Crystal; Case; Functional; Bond-breaking Sc···Br distance [Å]; Sc-Br Mayer bond order (breaking bond); Bond-breaking Si···Cl distance [Å]; Si-Cl Mayer bond order (breaking bond); Sc-Cl distance (forming bond) [Å]; Mayer bond order of the incipient Sc···Cl bond
transition structure for formation of ScBr2Cl and SiBr(CH3)3 via gas-phase ligand exchange of ScBr3 with SiCl(CH3)3; singlet path; ωB97X-D3(BJ); 2.51; 0.74; 2.70; 0.34; 2.36; 0.75